{"formula": "Ti4ZnGeC2", "sg": "No. 187", "case": "+2% biaxial strain in the (10-10) plane, other dimensions held", "xc": "DFT (PBEsol)", "DOS within ~0.2 eV of EF [states/eV per atom]": 0.514}
{"formula": "Mg5ZnO6", "sg": "No. 10", "case": "+0.75% shear strain between [001] and [100]", "xc": "r2SCAN meta-GGA", "theoretical minimum direct energy gap [eV]": 4.334}
{"formula": "TaNbO5", "sg": "No. 8", "case": "-1.5% biaxial strain in the (001) plane", "xc": "DFT (PBE)", "hole eff. mass (directional harmonic avg.) [m_0]": 1.308, "elastic strain energy [meV atom⁻¹]": 4.366, "average in-plane normal stress (+ tensile, − compressive) [GPa]": -2.429}
{"formula": "cadmium gallium oxide (CdGa2O4)", "sg": "No. 160", "xc": "DFT (PBEsol)", "electron effective mass m* [m_0]": 0.21}
{"formula": "CaNi2B2O7", "sg": "No. 167", "xc": "PBE+U", "formation energy from the elements [eV/atom]": -2.14}
{"formula": "Ta2NbN3", "sg": "No. 174", "case": "-2.25% biaxial strain in the (10-10) plane, other dimensions held", "xc": "DFT (PBE)", "remark": "doubtful", "DOS within ~0.2 eV of EF [states/eV per atom]": 0.102}
{"formula": "VPtS2Se2", "case": "sheet", "xc": "HSE06 hybrid DFT", "theoretical Eg [eV]": 0.00}
{"formula": "IrPtGe2", "sg": "Pmn21", "xc": "DFT (PBEsol)", "volume per atom [Å³/atom]": 15.7}
{"formula": "indium(II) selenide (InSe)", "case": "isolated sheet", "xc": "r2SCAN meta-GGA", "theoretical Eg [eV]": 1.85}
{"formula": "GaBNP", "sg": "P-6m2", "case": "+1.6% uniaxial strain along [11-20]", "xc": "PBE+D3(BJ)", "lattice constant a [Å]": 3.198, "unit-cell parameter c [Å]": 6.713, "mass density [g/cm³]": 3.468, "average nearest-neighbor distance ⟨dNN⟩ [Å]": 1.850, "shortest P–neighbor distance in the first coordination shell [Å]": 1.846, "maximum distance from P to its first-shell neighbors [Å]": 1.862}
{"formula": "W3MoSe3Te5", "sg": "No. 6", "xc": "PBE+D3(BJ)", "formation energy from the elements [eV/atom]": -0.27}
{"formula": "Cd2BeS2Se", "sg": "No. 44", "xc": "DFT (PBE)", "hole eff. mass (directional harmonic avg.) [m_0]": 0.337}
{"formula": "bismuth tellurium chloride (BiTeCl)", "case": "isolated sheet", "xc": "HSE06+D3(BJ)", "theoretical minimum direct energy gap [eV]": 2.525}
{"formula": "tungstia (WO3)", "sg": "No. 221", "case": "-1% uniaxial strain along [001]", "xc": "rev-vdW-DF2", "elastic strain energy [meV atom⁻¹]": 2.775, "stress along the uniaxial loading direction (positive for tension) [GPa]": -6.584}
{"formula": "Sr2PbSnO6", "sg": "Fm-3m", "xc": "MACE-MPA-0 (machine-learned potential)", "isotropic aggregate VP [km s⁻¹]": 5.204, "speed of sound (shear waves, polycrystal) [km s⁻¹]": 2.409, "Debye temperature from elastic constants [K]": 328.7}
{"formula": "HfZr2Al2N5", "sg": "No. 166", "xc": "PET-MAD-S 1.6 (machine-learned potential)", "remark": "without LO-TO splitting", "highest-frequency Γ mode without LO–TO splitting [cm-1]": 718}
{"formula": "tantalum dioxide fluoride (TaO2F)", "sg": "No. 123", "case": "-2.4% uniaxial strain along [001]", "xc": "HSE06@PBE", "theoretical minimum direct energy gap [eV]": 4.312, "experiment": "unstrained TaO2F (Pm-3m): optical gap 4.1 eV (powder, diffuse reflectance)"}
{"formula": "CaGa2", "sg": "No. 194", "xc": "r2SCAN meta-GGA", "DOS within ~0.2 eV of EF [states/eV per atom]": 0.090}
{"formula": "Y2InN3", "sg": "No. 71", "xc": "DFT (PBEsol)", "lowest optical-branch frequency at the BZ center (negative for an imaginary mode) [cm-1]": 103.2, "average ε∞": 9.347, "direction-averaged n(0)": 3.057}
{"formula": "Pb2HfRuO6", "sg": "Fm-3m", "xc": "DFT (PBEsol)", "mass density [g/cm³]": 10.16, "average nearest-neighbor distance ⟨dNN⟩ [Å]": 2.146, "lattice constant a [Å]": 8.024, "mean bond length between the Ru site and its 6 nearest neighbours [Å]": 1.963}
{"formula": "TiTaSi2", "sg": "No. 166", "xc": "DFT (PBE)", "DOS within ~0.2 eV of EF [states/eV per atom]": 0.615, "mean Fermi speed [10⁵ m/s]": 4.012, "Voigt–Reuss–Hill shear modulus [GPa]": 46.92, "Young's modulus E in the Hill approximation [GPa]": 126.1, "c11 [GPa]": 199.6, "c12 [GPa]": 83.69}
{"formula": "ZrTi3Se8", "sg": "No. 65", "xc": "GFN1-xTB (tight binding)", "remark": "doubtful: it relaxed to a cell whose proportions differ from the given one's by over 8%", "DOS within ~0.4 eV of EF [states/eV per atom]": 0.894}
{"formula": "PSb", "sg": "No. 160", "xc": "DFT (PBE)", "volume per atom [Å³/atom]": 24.2}
{"formula": "hafnium zirconate (HfZrO4)", "sg": "No. 59", "case": "+1.6% uniaxial strain along [100]", "xc": "DFT (PBE)", "theoretical Eg [eV]": 4.15}